At the HSE level, a C vacancy near the interface of SiO2 on 4H-SiC(11-20) (on the 4H-SiC side, 2.2 Å from interface 2, site with 4 Si nearest neighbors) (remark: one site in one model; a metastable level; the defect moves or rebonds away from this site; a charge may be bound only by the small cell; this method missed its lab check) shows an ε(-1/-2) − E_VBM, 4H-SiC of 3.08 eV, a -1/-2 transition level below the CBM of 4H-SiC of 0.05 eV, an ε(-1/-2) − E_VBM, a-SiO2 of 5.20 eV and a (-1/-2) charge transition level below the CBM of amorphous SiO2 of 2.27 eV.

According to HSE, a V_O centre in the near-interface region of the Al2O3/4H-SiC(0001) system (0.8 Å into the amorphous Al2O3 from interface 1, the Si face, (0001), of 4H-SiC against Al2O3, at a site bonded to 1 Al + 1 Si) (remark: one site in one model; a metastable level; a lower structure may be missing; this method missed its lab check) has an ε(+2/+1) − E_VBM, 4H-SiC of 1.21 eV, a +2/+1 transition level below the CBM of 4H-SiC of 1.93 eV, an ε(+2/+1) − E_VBM, a-Al2O3 of 2.90 eV and a (+2/+1) charge transition level below the CBM of amorphous Al2O3 of 2.54 eV.